{"compound": "Mg2InN", "space_group": "P63/mmc, No. 194", "method": "r²SCAN", "bulk modulus [GPa]": 66}
{"compound": "Y2ZrN3", "space_group": "P-3m1, No. 164", "method": "r²SCAN", "energy of formation [eV per atom]": -1.97}
{"compound": "Ag2HgSI2(310)", "space_group": "Cmc21, No. 36", "method": "r2SCAN+rVV10", "ionization potential [eV]": 6.15}
{"compound": "gamma′-Fe3NiN", "method": "r2SCAN+rVV10", "shear modulus [GPa]": 60, "Young's modulus [GPa]": 164}
{"compound": "MnIr2", "space_group": "Cmcm", "method": "r²SCAN", "net moment [μB per atom]": 0.00}
{"compound": "α-SrTa2O6", "method": "the study of doping limits (r2SCAN, against HSE06's band edges)", "n-type doping limit below the conduction-band bottom [eV]": -0.50, "p-type doping limit above the valence-band top [eV]": 1.63}
{"compound": "Al4As3N", "space_group": "P-43m, No. 215", "method": "r²SCAN", "net moment [μB per atom]": 0.00}
{"compound": "CuHg2BSe4", "space_group": "I-4, No. 82", "method": "HSE", "calculated band gap [eV]": 0.71}
{"compound": "Sr2Mg16Ga", "space_group": "R3m, No. 160", "system": "interstitial H atom (H_i)", "method": "r²SCAN", "binding energy of one added H atom [eV]": 0.14, "volume that one added H atom takes up [Å³]": -0.2, "change of the cell's net moment with one H atom added [μB]": 0.00}
{"compound": "Fe3Pd4", "space_group": "I4/mmm", "method": "r²SCAN", "energy of formation [eV per atom]": -0.13}
{"compound": "Na3MnO4", "space_group": "Pmn21, No. 31", "method": "r2SCAN+U", "energy of formation [eV per atom]": -1.77}
{"compound": "LiSn2P3", "space_group": "Cmc21, No. 36", "method": "r²SCAN", "density [g/cm³]": 3.82, "cohesive energy [eV/atom]": 3.26}
{"compound": "V2SiO5", "space_group": "Fddd, No. 70", "method": "r2SCAN+U", "bulk modulus [GPa]": 200}
{"compound": "Pb23HgO24", "space_group": "Amm2", "system": "(001) surface", "method": "r2SCAN+rVV10", "surface energy [J/m²]": 0.19}
{"compound": "CrTiNbO6", "space_group": "P42nm, No. 102", "method": "r2SCAN+U+rVV10", "energy of formation [eV per atom]": -2.93}
{"compound": "Pr2BiTe", "space_group": "I41/amd, No. 141", "method": "r2SCAN+rVV10", "shear modulus [GPa]": 32, "Young's modulus [GPa]": 82}
{"compound": "NbV7C8", "space_group": "Fm-3m", "system": "no spin", "method": "r²SCAN", "calculated band gap [eV]": 0.00}
{"compound": "La8RuIr24Al15", "space_group": "Cmm2, No. 35", "method": "r²SCAN", "remark": "the magnetic order is undecided", "largest atomic moment [μB]": 0.53, "magnetisation [T]": 0.01, "size of the spin polarisation at Fermi level [%]": 1}
{"compound": "KCuHfS3(010)", "space_group": "Cmcm, No. 63", "method": "r2SCAN+rVV10", "surface energy [J/m²]": 0.46}
{"compound": "TaS5", "space_group": "Cmcm, No. 63", "method": "r2SCAN+rVV10", "density [g/cm³]": 4.49, "energy above competing phases [meV/atom]": 153, "cohesive energy [eV/atom]": 4.44, "states at Fermi level [per eV per atom]": 0.25}
{"compound": "Zn2Si2As3P(11-1)", "space_group": "C2, No. 5", "method": "band alignment in G0W0 (on r2SCAN's bands)", "remark": "about 0.3 eV less on a face of like energy", "ionisation energy by G0W0 [eV]": 5.93, "electron affinity by G0W0 at the most stable face [eV]": 4.01}
{"compound": "AgTaWO6", "space_group": "R3", "method": "r2SCAN+rVV10", "shear modulus [GPa]": 31, "Young's modulus [GPa]": 86}
{"compound": "In4Sb3As", "space_group": "P-43m, No. 215", "method": "HSE06+D3", "energy of formation [eV per atom]": -0.15}
{"compound": "Sr2La8ZrSi5O26", "space_group": "P1, No. 1", "method": "HSE", "calculated band gap [eV]": 5.90}
{"compound": "MgHg2CdTe4(001)", "space_group": "I-42m, No. 121", "method": "r2SCAN+rVV10", "semilocal ionisation energy [eV]": 5.33, "semilocal electron affinity [eV]": 4.61}
{"compound": "BaZnBiAs", "space_group": "I4/mmm, No. 139", "system": "interstitial S atom (S_i)", "method": "r2SCAN+rVV10", "binding energy of one added S atom [eV]": 0.49, "volume that one added S atom takes up [Å³]": 23.3, "change of the cell's net moment with one S atom added [μB]": 0.00}
{"compound": "Zr12Cu12O4S", "space_group": "F-43m, No. 216", "system": "spin-unpolarized", "method": "r²SCAN", "density [g/cm³]": 7.58, "cohesive energy [eV/atom]": 5.38, "states at Fermi level [per eV per atom]": 0.815}
{"compound": "Os3Rh", "space_group": "P-6m2, No. 187", "method": "r²SCAN", "shear modulus [GPa]": 216, "Young's modulus [GPa]": 546}
{"compound": "LiIrGe4", "space_group": "I4/mcm, No. 140", "method": "r2SCAN+rVV10", "bulk modulus [GPa]": 109}
{"compound": "Nb2CuAl3", "space_group": "R-3m, No. 166", "method": "r²SCAN", "calculated band gap [eV]": 0.00}
{"compound": "Y3Te4", "space_group": "I4/mmm, No. 139", "method": "r²SCAN", "volume [Å³ per atom]": 32.9}
{"compound": "ZrSnO4(105)", "space_group": "I41/a, No. 88", "method": "r2SCAN+rVV10", "surface energy [J/m²]": 1.68}